Task: estimate the rev-vdW-DF2 result for adsorbed SiI2OH on Si-terminated tetragonal WSi2(112) (remark: some starts fell apart, so it may be short-lived).
Answer: net Bader charge of the adsorbate -0.27 e, work function change upon adsorption at one adsorbate per 1.24 nm² -0.10 eV and highest unscaled harmonic adsorbate frequency ω_max 3412 cm^-1